Relaxed structures from a DFT study of Te on Sb's site at the Al core of the 30° Shockley partial in AlSb (F-43m)

They can include metastable forms and reference structures, such as a clean host or a free molecule. Learned potentials proposed many of the starting structures, and made any amorphous part.

The defect in the dipole's cell (Al288Sb287Te, charge +1), relaxed in r2SCAN:
576
Lattice="23.3494 -21.4254 1.0394 22.1577 21.4254 -0.9375 0 0 17.4789" pbc="T T T"
Sb 13.611 10.249 -0.399
Al 16.153 11.13 -0.263
Al 31.289 11.143 -0.329
Sb 18.729 6.684 -0.211
Sb 26.305 6.67 -0.179
Al 21.258 7.564 -0.176
Al 28.815 7.56 -0.234
Sb 21.228 10.238 -0.19
Sb 28.787 10.23 -0.241
Al 23.752 11.124 -0.185
Sb 16.182 13.813 -0.234
Al 18.723 14.696 -0.156
Al 26.271 14.689 -0.179
Al 18.801 4.013 -0.139
Al 26.38 3.999 -0.118
Sb 23.754 13.799 -0.145
Sb 18.791 17.373 -0.062
Sb 26.298 17.364 -0.095
Al 23.999 0.434 0.04
Al 16.573 0.458 0.047
Al 21.33 18.282 -0.036
Sb 14.118 -0.487 0.136
Al 14.142 -3.168 0.299
Al 29.271 -3.122 0.256
Sb 31.912 -7.561 0.423
Sb 34.467 -3.912 0.42
Al 11.684 -6.866 0.5
Al 34.444 -6.619 0.525
Sb 11.712 -4.237 0.508
Sb 9.135 -7.629 0.642
Al 6.643 -3.151 0.773
Al 37.028 -3.075 0.914
Sb 6.696 -0.458 0.933
Al 4.247 0.485 1.046
Sb 44.898 -0.462 1.166
Al 42.4 0.446 1.235
Sb 4.607 3.142 1.32
Sb 37.197 -0.414 1.377
Al 7.176 4.011 1.395
Sb 7.237 6.691 1.495
Al 37.586 4.095 1.626
Sb 37.625 6.751 1.661
Al 9.789 7.547 1.702
Sb 12.44 3.074 1.826
Sb 35.088 3.245 1.811
Al 32.577 7.625 1.815
Sb 32.568 10.282 1.829
Al 12.343 11.169 1.761
Sb 14.911 6.683 1.868
Sb 30.09 6.681 1.938
Sb 17.429 10.247 1.936
Sb 10.437 -0.67 1.997
Al 14.968 4.005 1.953
Al 30.153 4.008 2.011
Sb 22.524 6.672 2.017
Al 17.447 7.569 1.96
Al 25.043 7.558 2.008
Sb 25.011 10.23 1.996
Al 19.962 11.129 1.993
Al 27.527 11.116 1.953
Sb 19.977 13.806 2.032
Sb 27.52 13.786 1.988
Sb 32.74 -0.459 2.125
Sb 20.076 3.115 2.068
Sb 27.652 3.106 2.067
Al 22.598 3.999 2.082
Al 22.505 14.697 2.05
Sb 22.559 17.374 2.143
Al 25.082 18.281 2.118
Sb 25.302 -0.46 2.219
Al 20.238 0.447 2.244
Al 27.81 0.434 2.183
Sb 17.732 -0.449 2.292
Al 12.821 0.448 2.253
Sb 20.391 -18.298 2.391
Al 22.916 -17.389 2.355
Sb 22.99 -14.715 2.44
Al 22.993 -6.687 2.449
Sb 22.93 -4.014 2.375
Al 17.879 -3.121 2.404
Al 25.451 -3.13 2.381
Al 17.98 -13.797 2.508
Al 25.52 -13.824 2.451
Sb 17.98 -11.129 2.534
Sb 25.546 -11.147 2.482
Al 28.079 -10.262 2.53
Al 20.498 -10.244 2.484
Sb 20.472 -7.573 2.466
Sb 28.072 -7.584 2.501
Al 15.422 -6.704 2.55
Sb 15.378 -4.03 2.499
Sb 30.563 -4.015 2.482
Al 33.089 -3.087 2.536
Al 30.605 -6.693 2.583
Al 10.399 -3.283 2.62
Al 35.056 0.702 2.623
Sb 33.165 -11.181 2.69
Al 12.936 -10.283 2.677
Sb 12.922 -7.623 2.71
Sb 35.716 -7.558 2.742
Al 7.872 -6.756 2.842
Sb 7.886 -4.093 2.906
Al 38.265 -6.706 2.981
Al 8.161 0.457 3.002
Sb 38.327 -4.026 3.073
Al 40.889 -3.147 3.171
Sb 3.078 -0.462 3.238
Al 0.586 0.457 3.302
Sb 41.153 -0.476 3.401
Al 38.659 0.397 3.51
Sb 8.5 3.082 3.563
Sb 38.804 3.1 3.752
Al 11.077 3.91 3.943
Sb 11.074 6.615 3.917
Al 36.366 7.62 3.865
Al 33.859 4.18 4.004
Sb 33.831 6.818 3.995
Al 13.608 7.552 4.029
Sb 13.611 10.248 3.972
Al 31.306 11.14 4.037
Al 28.827 7.57 4.13
Sb 28.796 10.24 4.126
Al 16.15 11.135 4.11
Sb 16.173 13.819 4.142
Sb 16.256 3.114 4.178
Sb 31.424 3.103 4.175
Al 18.792 4.002 4.235
Al 26.385 3.999 4.248
Sb 18.723 6.676 4.16
Sb 26.317 6.672 4.188
Al 21.253 7.561 4.196
Sb 21.23 10.236 4.179
Al 23.754 11.126 4.186
Sb 23.766 13.803 4.222
Al 18.713 14.697 4.22
Al 26.287 14.696 4.19
Al 31.514 0.406 4.332
Sb 23.876 3.108 4.274
Sb 18.772 17.374 4.321
Sb 26.341 17.376 4.271
Al 21.308 18.28 4.341
Sb 21.537 -0.453 4.417
Sb 29.017 -0.465 4.412
Al 24.04 0.438 4.396
Al 16.408 0.45 4.445
Sb 24.159 -18.29 4.535
Al 19.147 -17.395 4.597
Al 26.698 -17.386 4.551
Sb 26.779 -14.71 4.64
Al 21.735 -13.819 4.634
Sb 24.259 -7.58 4.643
Sb 19.152 -4.017 4.585
Sb 26.729 -4.025 4.589
Al 21.662 -3.124 4.552
Al 29.254 -3.128 4.632
Sb 13.879 -0.469 4.563
Sb 19.216 -14.717 4.674
Al 29.32 -13.826 4.709
Sb 21.752 -11.143 4.666
Sb 29.358 -11.143 4.729
Al 24.277 -10.255 4.664
Al 16.723 -10.249 4.73
Sb 16.699 -7.581 4.719
Al 19.212 -6.688 4.653
Al 26.788 -6.699 4.671
Al 14.099 -3.138 4.673
Sb 14.216 -11.153 4.828
Al 31.899 -10.255 4.849
Sb 31.916 -7.56 4.791
Sb 34.483 -3.911 4.782
Al 11.625 -6.693 4.877
Al 34.45 -6.618 4.891
Sb 11.591 -3.997 4.892
Sb 9.13 -7.619 5.011
Al 6.708 -3.157 5.138
Sb 6.974 -0.474 5.242
Al 35.115 0.715 5.239
Al 37.066 -3.104 5.26
Al 4.444 0.454 5.376
Sb 44.82 -0.463 5.563
Al 42.324 0.449 5.641
Sb 37.428 -0.475 5.718
Sb 4.635 3.127 5.679
Al 7.193 4.002 5.744
Sb 7.247 6.684 5.852
Al 37.606 4.089 5.952
Sb 37.632 6.748 6.023
Sb 35.118 3.235 6.127
Al 9.794 7.546 6.064
Al 12.343 11.172 6.13
Sb 12.399 3.047 6.218
Sb 14.898 6.664 6.242
Al 32.575 7.633 6.205
Sb 32.567 10.288 6.214
Al 14.945 3.981 6.331
Al 30.143 4.011 6.339
Sb 30.087 6.684 6.307
Al 17.437 7.558 6.33
Sb 17.425 10.238 6.303
Al 27.528 11.11 6.323
Sb 20.085 3.116 6.436
Sb 27.644 3.106 6.439
Sb 22.529 6.671 6.385
Al 25.048 7.556 6.374
Sb 25.011 10.227 6.365
Al 19.96 11.123 6.361
Sb 19.981 13.8 6.397
Sb 27.515 13.779 6.363
Al 22.508 14.696 6.415
Sb 32.959 -0.396 6.47
Al 22.606 3.999 6.451
Sb 22.568 17.373 6.501
Al 25.091 18.286 6.472
Sb 17.762 -0.454 6.593
Sb 25.27 -0.464 6.612
Al 20.262 0.447 6.576
Al 27.768 0.433 6.582
Al 22.909 -17.388 6.732
Sb 20.384 -18.296 6.769
Sb 22.987 -14.712 6.812
Al 25.515 -13.815 6.824
Sb 20.47 -7.572 6.842
Al 22.99 -6.689 6.823
Sb 15.381 -4.035 6.84
Sb 22.925 -4.016 6.752
Sb 30.588 -3.992 6.844
Al 17.881 -3.125 6.758
Al 25.445 -3.133 6.755
Al 12.665 0.429 6.805
Al 17.983 -13.795 6.872
Sb 17.981 -11.128 6.907
Sb 25.548 -11.138 6.852
Al 28.082 -10.254 6.903
Al 20.498 -10.244 6.856
Sb 28.082 -7.573 6.87
Al 15.428 -6.707 6.904
Al 30.617 -6.676 6.949
Al 33.119 -3.048 6.888
Al 12.935 -10.286 7.01
Sb 12.925 -7.627 7.005
Sb 33.167 -11.182 7.058
Sb 35.711 -7.556 7.114
Al 7.868 -6.77 7.221
Al 10.373 -3.28 7.195
Sb 7.864 -4.109 7.313
Al 38.258 -6.699 7.363
Sb 38.306 -4.016 7.469
Sb 3.124 -0.455 7.531
Al 40.866 -3.136 7.554
Al 0.626 0.459 7.617
Al 8.001 0.485 7.558
Sb 10.369 -0.663 7.81
Sb 41.057 -0.458 7.823
Al 38.555 0.475 7.961
Sb 8.461 3.113 7.954
Sb 38.789 3.15 8.129
Al 36.364 7.627 8.22
Al 11.055 3.926 8.325
Al 33.857 4.068 8.332
Sb 11.064 6.625 8.29
Sb 13.611 10.25 8.34
Sb 33.855 6.735 8.351
Al 13.604 7.555 8.399
Al 31.293 11.136 8.41
Sb 16.277 3.114 8.544
Sb 31.39 3.133 8.53
Sb 18.73 6.684 8.528
Al 28.822 7.556 8.5
Sb 21.229 10.238 8.549
Sb 28.79 10.226 8.499
Al 16.153 11.13 8.478
Sb 16.182 13.813 8.507
Al 31.601 0.469 8.608
Sb 23.875 3.105 8.65
Al 18.801 4.012 8.6
Al 26.388 3.997 8.622
Sb 26.31 6.668 8.562
Al 21.258 7.564 8.563
Al 23.753 11.123 8.554
Sb 23.754 13.798 8.594
Al 18.722 14.696 8.584
Al 26.272 14.688 8.56
Sb 26.298 17.363 8.644
Sb 29.097 -0.454 8.744
Sb 18.791 17.373 8.677
Al 21.33 18.282 8.704
Sb 21.49 -0.452 8.799
Al 24 0.434 8.779
Al 16.574 0.458 8.787
Sb 24.172 -18.29 8.898
Al 26.71 -17.388 8.909
Al 21.648 -3.122 8.923
Sb 14.119 -0.488 8.875
Al 19.15 -17.388 8.974
Sb 19.216 -14.712 9.044
Sb 26.784 -14.712 9.001
Al 21.736 -13.817 9.006
Sb 21.756 -11.141 9.036
Al 24.281 -10.252 9.035
Sb 24.266 -7.577 9.012
Al 19.198 -6.685 9.024
Al 26.795 -6.692 9.039
Sb 19.134 -4.012 8.957
Sb 26.741 -4.016 8.956
Al 14.142 -3.168 9.039
Al 29.269 -3.122 8.992
Al 29.327 -13.836 9.072
Sb 29.36 -11.151 9.096
Al 16.711 -10.248 9.098
Sb 16.682 -7.577 9.092
Sb 14.193 -11.132 9.195
Al 31.899 -10.259 9.218
Sb 31.911 -7.563 9.161
Al 11.685 -6.867 9.239
Sb 11.713 -4.237 9.248
Sb 34.463 -3.913 9.154
Al 34.443 -6.619 9.263
Sb 9.137 -7.634 9.383
Al 6.643 -3.152 9.512
Al 37.022 -3.075 9.649
Sb 6.697 -0.459 9.672
Al 4.248 0.485 9.785
Sb 44.899 -0.462 9.907
Al 42.401 0.447 9.971
Sb 37.198 -0.409 10.108
Sb 4.607 3.142 10.06
Al 7.176 4.011 10.134
Sb 7.237 6.691 10.235
Al 37.592 4.097 10.34
Sb 37.626 6.753 10.386
Al 9.789 7.547 10.441
Sb 35.085 3.263 10.532
Al 32.583 7.617 10.54
Al 12.343 11.17 10.501
Sb 12.44 3.074 10.565
Sb 14.911 6.683 10.607
Sb 32.57 10.276 10.574
Sb 10.437 -0.67 10.736
Al 14.968 4.005 10.691
Al 30.16 4.007 10.737
Sb 30.093 6.68 10.679
Al 17.447 7.569 10.699
Al 25.044 7.558 10.745
Sb 17.429 10.246 10.675
Sb 25.011 10.23 10.735
Al 19.962 11.129 10.732
Al 27.527 11.116 10.69
Sb 27.52 13.786 10.727
Sb 20.076 3.115 10.808
Sb 27.659 3.106 10.813
Al 22.598 3.999 10.82
Sb 22.525 6.672 10.756
Sb 19.978 13.806 10.771
Al 22.506 14.697 10.789
Sb 32.736 -0.46 10.854
Al 27.812 0.433 10.918
Sb 22.56 17.374 10.882
Al 25.083 18.281 10.857
Sb 25.302 -0.459 10.959
Sb 17.731 -0.449 11.032
Al 12.821 0.448 10.992
Al 20.238 0.447 10.983
Sb 20.397 -18.297 11.135
Al 22.92 -17.389 11.099
Sb 22.93 -4.014 11.115
Al 17.879 -3.121 11.143
Al 25.451 -3.13 11.121
Sb 22.992 -14.714 11.18
Al 17.982 -13.796 11.24
Al 25.521 -13.823 11.191
Sb 25.547 -11.146 11.222
Al 20.498 -10.244 11.222
Sb 20.473 -7.572 11.205
Sb 28.072 -7.583 11.24
Al 22.993 -6.687 11.188
Sb 15.378 -4.03 11.239
Sb 30.563 -4.013 11.22
Sb 17.98 -11.128 11.27
Al 28.08 -10.262 11.27
Al 15.422 -6.704 11.289
Al 30.605 -6.692 11.321
Al 33.09 -3.088 11.27
Al 35.048 0.723 11.311
Sb 33.166 -11.18 11.43
Al 12.936 -10.284 11.411
Sb 12.922 -7.624 11.45
Al 10.399 -3.284 11.359
Sb 35.716 -7.556 11.48
Al 7.872 -6.756 11.58
Sb 7.886 -4.093 11.645
Al 38.265 -6.702 11.721
Al 8.162 0.457 11.741
Sb 38.324 -4.019 11.811
Al 40.889 -3.148 11.91
Sb 3.08 -0.462 11.978
Al 0.588 0.458 12.041
Sb 41.155 -0.476 12.139
Al 38.66 0.387 12.241
Sb 8.5 3.082 12.302
Sb 38.798 3.093 12.474
Al 36.375 7.623 12.585
Al 11.078 3.911 12.683
Al 33.822 4.2 12.669
Sb 11.074 6.615 12.656
Sb 33.836 6.828 12.746
Sb 13.611 10.248 12.711
Al 13.609 7.552 12.768
Al 16.151 11.135 12.849
Al 31.304 11.143 12.773
Sb 16.256 3.113 12.917
Sb 31.42 3.095 12.926
Sb 18.723 6.676 12.899
Sb 26.315 6.673 12.927
Al 21.253 7.561 12.934
Al 28.823 7.573 12.863
Sb 21.229 10.236 12.918
Sb 28.794 10.242 12.865
Al 23.754 11.126 12.924
Sb 16.173 13.82 12.88
Al 26.286 14.697 12.929
Sb 23.874 3.108 13.014
Al 18.791 4.002 12.974
Al 26.383 4 12.986
Sb 23.766 13.803 12.962
Al 18.714 14.697 12.959
Sb 26.341 17.376 13.01
Al 24.04 0.438 13.135
Al 31.514 0.395 13.065
Sb 18.773 17.374 13.059
Al 21.309 18.279 13.08
Sb 21.537 -0.454 13.156
Sb 29.015 -0.464 13.151
Al 16.408 0.45 13.184
Sb 24.163 -18.29 13.278
Al 19.152 -17.393 13.339
Al 26.702 -17.385 13.292
Sb 19.151 -4.018 13.324
Sb 26.731 -4.024 13.329
Al 21.661 -3.125 13.291
Sb 13.879 -0.469 13.302
Sb 19.215 -14.716 13.41
Sb 26.781 -14.709 13.38
Al 21.737 -13.819 13.373
Al 29.321 -13.824 13.449
Sb 21.751 -11.143 13.405
Al 24.277 -10.255 13.403
Sb 24.259 -7.58 13.383
Al 19.211 -6.689 13.392
Al 26.789 -6.698 13.411
Al 14.099 -3.138 13.413
Al 29.256 -3.127 13.371
Sb 29.36 -11.141 13.469
Al 16.724 -10.25 13.467
Sb 16.699 -7.583 13.458
Sb 31.917 -7.557 13.531
Sb 34.482 -3.909 13.52
Sb 14.215 -11.152 13.566
Al 31.901 -10.254 13.589
Al 11.625 -6.693 13.616
Al 34.452 -6.619 13.631
Sb 11.591 -3.997 13.631
Sb 9.13 -7.617 13.75
Al 6.708 -3.157 13.876
Al 35.104 0.651 13.924
Al 37.062 -3.105 14
Sb 6.975 -0.474 13.982
Al 4.446 0.454 14.116
Sb 44.82 -0.463 14.302
Al 42.325 0.449 14.38
Sb 4.638 3.127 14.419
Sb 37.435 -0.465 14.463
Al 7.195 4.002 14.484
Sb 7.248 6.685 14.592
Al 37.681 4.107 14.687
Sb 37.618 6.755 14.762
Al 9.796 7.547 14.804
Te 35.113 3.255 14.86
Al 32.56 7.643 14.944
Al 12.344 11.172 14.87
Sb 12.399 3.048 14.958
Sb 14.898 6.664 14.982
Sb 30.077 6.691 15.047
Sb 17.426 10.238 15.042
Sb 32.564 10.296 14.953
Al 14.945 3.98 15.07
Al 30.131 4.022 15.08
Sb 22.526 6.672 15.124
Al 17.437 7.558 15.069
Al 25.045 7.557 15.112
Sb 25.009 10.229 15.104
Al 19.96 11.123 15.1
Al 27.525 11.112 15.062
Sb 19.981 13.8 15.136
Sb 27.514 13.781 15.103
Sb 32.957 -0.383 15.215
Sb 20.082 3.115 15.175
Sb 27.638 3.106 15.178
Al 22.602 4 15.189
Al 22.509 14.696 15.154
Sb 22.568 17.373 15.24
Al 25.091 18.286 15.211
Sb 17.761 -0.455 15.333
Al 20.26 0.447 15.316
Al 27.767 0.433 15.322
Sb 25.269 -0.464 15.351
Sb 20.383 -18.297 15.509
Al 22.91 -17.387 15.472
Sb 22.925 -4.018 15.492
Al 17.881 -3.126 15.497
Al 25.445 -3.133 15.495
Al 12.665 0.429 15.545
Sb 22.987 -14.711 15.552
Al 17.987 -13.802 15.611
Al 25.517 -13.813 15.563
Sb 17.976 -11.133 15.646
Sb 25.549 -11.136 15.591
Al 28.084 -10.25 15.642
Al 20.496 -10.248 15.596
Sb 20.468 -7.576 15.581
Sb 28.085 -7.569 15.61
Al 15.428 -6.708 15.644
Al 22.989 -6.691 15.562
Sb 15.38 -4.036 15.579
Sb 30.596 -3.982 15.585
Al 33.132 -3.046 15.634
Al 12.935 -10.286 15.749
Sb 12.925 -7.627 15.744
Al 30.622 -6.67 15.69
Sb 33.167 -11.181 15.797
Sb 35.712 -7.555 15.854
Al 10.373 -3.279 15.934
Al 7.866 -6.766 15.96
Al 38.259 -6.699 16.1
Sb 7.863 -4.107 16.052
Sb 38.306 -4.014 16.208
Al 40.868 -3.138 16.293
Sb 3.124 -0.454 16.27
Al 8.001 0.485 16.297
Al 0.627 0.459 16.357
Sb 10.369 -0.662 16.55
Sb 41.058 -0.459 16.561
Al 38.555 0.463 16.719
Sb 8.462 3.113 16.694
Sb 38.773 3.141 16.883
Sb 11.065 6.625 17.029
Al 36.373 7.632 16.978
Al 11.055 3.926 17.065
Sb 33.856 6.758 17.085
Al 13.604 7.555 17.139
Al 33.818 4.109 17.171
Sb 16.277 3.114 17.284
Sb 31.375 3.127 17.264
Al 31.601 0.463 17.371
Sb 23.869 3.105 17.387
Sb 21.489 -0.453 17.538
Sb 29.095 -0.453 17.485
Sb 24.173 -18.29 17.637
Al 26.711 -17.388 17.647
Al 19.144 -17.388 17.709
Sb 26.784 -14.712 17.74
Al 21.735 -13.818 17.745
Sb 19.133 -4.013 17.696
Sb 26.742 -4.016 17.695
Al 21.647 -3.123 17.662
Sb 19.212 -14.712 17.786
Al 29.327 -13.836 17.811
Sb 29.36 -11.15 17.835
Sb 21.755 -11.143 17.775
Al 24.28 -10.253 17.774
Al 16.713 -10.249 17.84
Sb 16.682 -7.578 17.831
Sb 24.266 -7.577 17.751
Al 19.198 -6.686 17.764
Al 26.795 -6.692 17.779
Sb 14.193 -11.129 17.936
Al 31.899 -10.258 17.957
